First-principles data

| Crystal | Symmetry | Theory | B_0 [GPa] |
|---|---|---|---|
| Nb4CrMn2Be6 | R-3m | r2SCAN | 136 |
| TiTa4C4As | P63/mmc | r2SCAN | 276 |